* Pb2SnSiO6 in R-3: PBE+D3 formation energy per atom -1.72 eV atom⁻¹
* indium gallium aluminum phosphide In2Ga3AlP6 in Pm: DFT (PBE) formation energy per atom -0.37 eV atom⁻¹
* CaB2C2 in I4/mcm: optB88-vdW formation energy per atom -0.49 eV atom⁻¹
* Cs2TeBrCl5 in I4mm: DFT (PBEsol) formation energy per atom -1.36 eV atom⁻¹
* Al7BSb4As4 in Pm: MACE-MPA-0 (machine-learned potential) formation energy per atom -0.12 eV atom⁻¹
* titanium molybdenum carbide TiMoC in P3m1: optB86b-vdW (remark: doubtful: it includes the strain energy of another functional's geometry) formation energy per atom -0.51 eV atom⁻¹
* Ru2PSb in Pmn21: MACE-MPA-0 (machine-learned potential) formation energy per atom -0.33 eV atom⁻¹
* B-tantalum pentoxide in C2/c: optB86b-vdW (remark: doubtful: it includes the strain energy of another functional's geometry) formation energy per atom -3.04 eV atom⁻¹; vs measured: Ta2O5 (phase not stated): formation enthalpy -488.8 kcal/mol (298 K, combustion calorimetry)
* Zr3CN2 in P-3m1: optB88-vdW (remark: doubtful: it includes the strain energy of another functional's geometry) formation energy per atom -1.68 eV atom⁻¹
* Al2NP in P3m1: revPBE (remark: doubtful: it includes the strain energy of another functional's geometry) formation energy per atom -0.61 eV atom⁻¹
* Ta2Nb4AsP5 in Imm2: PET-OMat-S (machine-learned potential) formation energy per atom -0.90 eV atom⁻¹
* tantalum niobium boride TaNbB4 in Immm: DFT (PBE) formation energy per atom -0.69 eV atom⁻¹
* La4Hf3ZrO14 in R-3m: DFT (PBEsol) (remark: doubtful: it includes the strain energy of another functional's geometry) formation energy per atom -3.67 eV atom⁻¹
* yttrium scandium nitride Y2Sc3N5 in C2/m: PET-MAD-S 1.6 (machine-learned potential) formation energy per atom -2.08 eV atom⁻¹
* iron selenide (FeSe) in P4/nmm: r2SCAN meta-GGA (remark: doubtful: it includes the strain energy of another functional's geometry) formation energy per atom -0.04 eV atom⁻¹; vs measured: formation enthalpy -69 kJ/mol (298 K)
* indium gallium antimonide In3Ga2Sb5 in C2: DFT (PBE) (remark: doubtful: it includes the strain energy of another functional's geometry) formation energy per atom -0.12 eV atom⁻¹
* Au3Ag in C2/m: MACE-MPA-0 (machine-learned potential) formation energy per atom -0.04 eV atom⁻¹
* PbSbAsO6 in P312: r2SCAN+rVV10 formation energy per atom -1.57 eV atom⁻¹
* silica (SiO2) in P6422: RPBE (remark: doubtful: it includes the strain energy of another functional's geometry) formation energy per atom -2.55 eV atom⁻¹; vs measured: SiO2 (alpha quartz, P3121): formation enthalpy -3.1471 eV/atom
* BiSbSTe2 in R3m: r2SCAN+D3(BJ) (remark: doubtful: it includes the strain energy of another functional's geometry) formation energy per atom -0.28 eV atom⁻¹
* MoCrO5S in Pm, atomically thin sheet, number of layers: 1: r2SCAN+rVV10 (remark: doubtful) formation energy per atom -1.52 eV atom⁻¹
* tin lead selenide SnPbSe2, atomically thin sheet: DFT (PBEsol) formation energy per atom -0.39 eV atom⁻¹
* intermetallic Rh3AgCu4 in P3m1: PET-OMat-S (machine-learned potential) formation energy per atom 0.09 eV atom⁻¹
* Sb4SSe2Te3 in Cm: r2SCAN+D4 (remark: doubtful: it includes the strain energy of another functional's geometry) formation energy per atom -0.22 eV atom⁻¹
* molybdenum ruthenium silicide MoRuSi in F-43m: r2SCAN+rVV10 (remark: doubtful: it includes the strain energy of another functional's geometry) formation energy per atom -0.26 eV atom⁻¹
* 6R-calcium digermanide: DFT (PBE) (remark: doubtful: it includes the strain energy of another functional's geometry) formation energy per atom -0.48 eV atom⁻¹
* potassium tantalum niobium oxide K2TaNbO6 in Fm-3m: DFT (PBE) formation energy per atom -2.59 eV atom⁻¹
* intermetallic MgIn2Sn in Cmmm: DFT (PBE) formation energy per atom -0.04 eV atom⁻¹
* intermetallic Cu3Zr2Zn in P-3m1: DFT (PBEsol) formation energy per atom -0.16 eV atom⁻¹
* Na10In2Se7S in Pm: vdW-DF-cx formation energy per atom -1.08 eV atom⁻¹
* TiGeSi in F222: SevenNet-0 (machine-learned potential) formation energy per atom -0.50 eV atom⁻¹
* titanium cobalt nickel silicide Ti2CoNiSi2 in P21/m: MACE-MPA-0 (machine-learned potential) formation energy per atom -0.85 eV atom⁻¹